## Si, Zn at a substitutional site next to an interstitial Co atom, minimum-energy configuration at every charge state
DFT-HSE06 results
ΔE_form at ε_vol = -1.5% (hydrostatic), q = -1, E_F at VBM: 46 meV
ΔE_form at ε_vol = +1.5% (hydrostatic), q = -1, E_F at VBM: -47 meV
ΔE_f at -2% biaxial strain in the (001) plane, lowest-energy defect orientation, q = -1, E_F = E_VBM: -27 meV
ΔE_f at +2% biaxial strain in the (001) plane, lowest-energy defect orientation, q = -1, E_F = E_VBM: -256 meV
formation energy at -1% strain under [110] uniaxial stress relative to the unstrained crystal, charge state -1, energetically most favourable orientation, Fermi level at the valence band maximum: -66 meV
formation energy at +1% strain under [110] uniaxial stress relative to the unstrained crystal, charge state -1, energetically most favourable orientation, Fermi level at the valence band maximum: -67 meV